DFT results

According to transition-state theory on HSE06-D3(BJ)//r²SCAN+rVV10, the reaction Si-H* + AlMe3 → Si-AlMe2* + CH4 (ligand exchange on a hydrogen-ended surface) on Si(100)-2×1 with both atoms of every dimer capped by a single H (1.18 nm² cell) (remark: not checked against measurements) has a log10 of the rate of crossing the barrier in s⁻¹ (from the gas at 1 Torr, per free site, 100 °C) of -5.2, a log10 of the rate of crossing the barrier in s⁻¹ (from the gas at 1 Torr, per free site, 200 °C) of -4.1, a log10 of the rate of crossing the barrier in s⁻¹ (from the gas at 1 Torr, per free site, 300 °C) of -3.3, a log10 of the rate of crossing the barrier in s⁻¹ (from the gas at 1 Torr, per free site, 400 °C) of -2.8, a log10 of the rate constant of crossing the barrier in s⁻¹ (from the adsorbed state, 100 °C) of -0.2 and a log10 of the rate constant of crossing the barrier in s⁻¹ (from the adsorbed state, 200 °C) of 2.4.

At the transition-state theory on rev-vdW-DF2//r²SCAN+rVV10 level, the reaction O-AlMe(OiPr)* + H2O → O-Al(OH)(OiPr)* + CH4 (co-reactant's ligand exchange; following O-H* + AlMe2(OiPr) → O-AlMe(OiPr)* + CH4; the grafted Al is bonded to one O and one OH of the surface) on SiO₂(101) surface (α-cristobalite) bearing 4.9 OH/nm² as single silanols (1.63 nm² cell) (remark: r2SCAN+rVV10 missed its lab check on barriers; a lower path may exist) shows a log10 of the rate of crossing the barrier in s⁻¹ (from the gas at 1 Torr, per free site, 100 °C) of -2.9, a log10 of the rate of crossing the barrier in s⁻¹ (from the gas at 1 Torr, per free site, 200 °C) of -1.9, a log10 of the rate of crossing the barrier in s⁻¹ (from the gas at 1 Torr, per free site, 300 °C) of -1.2, a log10 of the rate of crossing the barrier in s⁻¹ (from the gas at 1 Torr, per free site, 400 °C) of -0.7, a log10 of the rate constant of crossing the barrier in s⁻¹ (from the adsorbed state, 100 °C) of -2.3 and a log10 of the rate constant of crossing the barrier in s⁻¹ (from the adsorbed state, 200 °C) of 1.0.